formula  system  theory  remark  ω_harm [cm-1]  harmonic frequency with H replaced by D [cm-1]
(101)-oriented alpha-cristobalite SiO2 with 4.9 Q3 Si-OH surface sites per nm²  band of the Si-O stretch of OH bonded to Si (mixed with the motion of the slab's own bonds; the higher in wavenumber of 2 such; one mode per cell) at the reacting site before the step O-HfCl3* + H2O2 → O-HfCl2(OOH)* + HCl (earlier: HfCl4 binds at O-H and loses Cl as HCl), simulation cell of 1.6 nm²  r2SCAN+rVV10  such values missed their lab check in r2SCAN+rVV10  988  963